Computed values

TiSi2 in #70, H_i center, with a the shortest axis and c the longest by r2SCAN + defect scattering theory (remark: not checked against measurements) -> orientationally averaged specific residual resistivity (dilute limit) 1.13 μΩ cm per at.%, dilute-limit defect resistivity per at.% for current along a 1.11 μΩ cm per at.%, Δρ0,b/c in the dilute limit 1.21 μΩ cm per at.%, out-of-plane (c-axis) residual resistivity per at.%, dilute limit 1.08 μΩ cm per at.%
Ni5Al3 in Cmmm, off-center Cl on Ni's site, the 4h Ni site, with the a axis shorter than b by RPBE + defect scattering theory (remark: not checked against measurements) -> orientationally averaged specific residual resistivity (dilute limit) 40.9 μΩ cm per at.%
Ru2Si in Pnma, interstitial Cl by r2SCAN + defect scattering theory (remark: not checked against measurements; a host atom left its site as it relaxed) -> orientationally averaged specific residual resistivity (dilute limit) 53.3 μΩ cm per at.%, dilute-limit defect resistivity per at.% for current along a 74.5 μΩ cm per at.%, Δρ0,b/c in the dilute limit 27.6 μΩ cm per at.%, out-of-plane (c-axis) residual resistivity per at.%, dilute limit 57.7 μΩ cm per at.%
TiSi in #62, off-center P_Ti by r2SCAN + defect scattering theory (remark: not checked against measurements; only the initial slope, as a whole at.% may add far less) -> orientationally averaged specific residual resistivity (dilute limit) 42.7 μΩ cm per at.%, dilute-limit defect resistivity per at.% for current along a 45.9 μΩ cm per at.%, Δρ0,b/c in the dilute limit 41.3 μΩ cm per at.%, out-of-plane (c-axis) residual resistivity per at.%, dilute limit 40.8 μΩ cm per at.%
OsSi in #221, Cl_i center by r2SCAN + defect scattering theory (remark: not checked against measurements; may not be converged with the cell's size; spin-orbit coupling would change it) -> residual resistivity per atomic percent in the dilute limit 18.8 μΩ cm per at.%
HfSi2 in Cmcm, interstitial O by RPBE + defect scattering theory (remark: not checked against measurements) -> orientationally averaged specific residual resistivity (dilute limit) 31.9 μΩ cm per at.%
MoSi2 in #139, Ga_Mo center by PBEsol + defect scattering theory (remark: not checked against measurements; only the initial slope, as a whole at.% may add far less; may not be converged with the cell's size) -> orientationally averaged specific residual resistivity (dilute limit) 191 μΩ cm per at.%
Mo3Si in #223, Ge_Mo center by LAK + defect scattering theory (remark: not checked against measurements) -> residual resistivity per atomic percent in the dilute limit 16.1 μΩ cm per at.%
Hf2Si in #140, Hf_Si center by PBEsol + defect scattering theory (remark: not checked against measurements) -> orientationally averaged specific residual resistivity (dilute limit) 80.7 μΩ cm per at.%
Cu in #225, Ir_Cu center by LAK + defect scattering theory -> residual resistivity per atomic percent in the dilute limit 5.43 μΩ cm per at.%
Ti5Si3 in #193, Cl_Si center by r2SCAN + defect scattering theory (remark: not checked against measurements; only the initial slope, as a whole at.% may add far less) -> orientationally averaged specific residual resistivity (dilute limit) 22.9 μΩ cm per at.%, dilute-limit defect resistivity per at.% for current along a 29.1 μΩ cm per at.%, out-of-plane (c-axis) residual resistivity per at.%, dilute limit 10.4 μΩ cm per at.%
NiSi2 in #225, W_i center by LAK + defect scattering theory (remark: not checked against measurements; the real crystal may never be dilute in its defects) -> residual resistivity per atomic percent in the dilute limit 22.1 μΩ cm per at.%